Computed values

formula & space group & theory & me* [m0] \\
\hline
Hf3Se2S7 & P-1 & DFT (r2SCAN) & 0.22 \\